Simulation summary

With DFT (r2SCAN), we obtain for K3Ge13Si4 (Fd-3m) a magnetic moment per atom of 0.00 μB/atom. With r²SCAN+rVV10, we obtain for Nb2CCl2 (P-3m1) a ΔH_f of -1.25 eV/atom. Calculations on Ta4Mg3O12F2(010) (C2/c) with DFT (r2SCAN) (remark: perhaps lowered by a distortion) yield an E_surf of 1.06 J/m^2. Experimentally, Rh2Ge (Pnma) has a density of 11 g/cm³. Calculations on Rh2Ge (Fm-3m) with DFT (r2SCAN) yield a density ρ of 9.98 g/cm^3, a crystal binding energy relative to isolated atoms of 5.33 eV/atom and a DOS at the Fermi level of 0.589 per eV per atom. With DFT (r2SCAN), we obtain for Th2Fe2I (thorium iron iodide) (P63/mmc) a ΔH_f of -0.37 eV/atom. When Bi4Ti3O12 (phase not stated) is measured, the density is 7.85 g/cm³ (298 K, orthorhombic crystals). Calculations on Bi4Ti3O12 (bismuth titanium oxide) (I-43d) with DFT (r2SCAN) yield a density ρ of 6.20 g/cm^3, a decomposition energy (negative if stable) of 34 meV/atom and a crystal binding energy relative to isolated atoms of 5.27 eV/atom. Calculations on the (11-1) surface of Pb8Bi9Te9 (lead bismuth telluride) (C2/m) with r²SCAN+rVV10 yield an E_surf of 0.38 J/m^2. Calculations on Al6MgSiAs8 (P-42m) with derived from HSE06, and from the study of doping limits (r²SCAN, against HSE06's band edges) yield a Fermi energy range ΔE_F between the two doping limits of 0.54 eV. Calculations on LiHf2TaN4 (lithium hafnium tantalum nitride) (P4/mmm) with DFT (r2SCAN) yield a V/N of 10.7 Å3/atom. With DFT (r2SCAN), we obtain for Mg2InIrTeO8 (C2) a bulk modulus K of 123 GPa. Calculations on the (01-15) surface of La2Ga2Te (lanthanum gallium telluride) (R-3m) with RPBE yield an adsorption energy of atomic nitrogen at the GGA-RPBE level of -1.01 eV. With hybrid DFT (HSE06), we obtain for SrUO4 (strontium uranium oxide) (Pbcm) a calculated bandgap of 4.04 eV. With r²SCAN+U, we obtain for MgV2O6 (magnesium vanadium oxide) (Pbca) (element: V) a principal EFG component V_zz at V of -4.54 10²¹ V/m², a field-gradient asymmetry (V_xx − V_yy)/V_zz at the V nucleus of 0.27, a ⁵¹V nuclear quadrupole coupling constant (C_Q) of 5.71 MHz and a highest ⁵¹V NQR frequency of 1.21 MHz. With RPBE, we obtain for the (100) surface of Co2GaGe (P21) (remark: on (100), nearest to Co) an E_a(H2(g) dissociative adsorption, RPBE) of 0.05 eV. Calculations on the (110) surface of KAuO (potassium gold oxide) (I4/mmm) with DFT (r2SCAN) yield a valence band maximum below the vacuum level of 3.58 eV. With DFT (r2SCAN), we obtain for Ca2Zr3Ta4C8 (calcium zirconium tantalum carbide) (P-3m1) a V/N of 13.5 Å3/atom.